We ran PBEsol on AtH2Na3 [I4/mmm] and found that its computed Eg is 3.1 eV. When ordered ZnGePSb0.5As0.5 [P1] ((001) in-plane biaxial strain of +2.4%, no out-of-plane cell relaxation) is calculated with DD-RSH-CAM+SOC, the computed Eg is 0.8 eV. When Ga4P2AsSb [P3m1] is calculated with M06-2X, the computed Eg is 2.8 eV. We ran PBEsol+DMFT on MnNi4 intermetallic [I4/m] and found that its computed Eg is 0.0 eV.